Simulation summary

## Fm-3m HfN(100) on Fm-3m RbI(100)
r²SCAN+rVV10 with HSE06 band edges results
remark: this method failed a lab check: a barrier's change between two metals on one substrate
Schottky barrier Φn: 0.232 eV
Schottky barrier Φp: 4.37 eV

## ruthenium dioxide/indium phosphide (001) metal-semiconductor junction
r²SCAN with HSE06 band edges results
remark: this method failed a lab check: a barrier's change between two contacts on one III–V crystal; this method failed a lab check: a barrier's change between two nitrides or other such compounds on Si or Ge
Schottky barrier Φn: -0.0488 eV
Schottky barrier Φp: 1.38 eV